| compound | system | functional | remark | lower bound for the base-10 logarithm of the ratio of uptake rates on H-passivated Ge versus SiO2 at 400 °C | lower bound for the base-10 logarithm of the ratio of uptake rates on H-passivated Ge versus SiO2 at 500 °C | lower bound for the base-10 logarithm of the ratio of uptake rates on H-passivated Ge versus SiO2 at 600 °C | upper limit of the log10 uptake rate ratio, H-terminated Ge vs. SiO2, at 400 °C | upper limit of the log10 uptake rate ratio, H-terminated Ge vs. SiO2, at 500 °C | upper limit of the log10 uptake rate ratio, H-terminated Ge vs. SiO2, at 600 °C |
|---|---|---|---|---|---|---|---|---|---|
| H-passivated Ge(100)-2×1 surface (one H per dimer atom) relative to amorphous SiO2 with 4.1 OH groups per nm² | initial uptake of AsH3 with no inhibitor, precursor supplied at 10 Pa | transition-state theory on rev-vdW-DF2//r2SCAN+rVV10 (no better than guessing on published processes) | this method missed its lab check on sticking probabilities; first steps on ideal surfaces, not a film's selectivity; one patch of a glass that a learned potential made; the limits are for a further step that takes 1 s or no time; the slab has a lower form; this approach missed its lab check on selectivity; uptake on H-terminated Ge may be too low | 3.0 | 2.7 | 2.4 | 5.7 | 5.1 | 4.5 |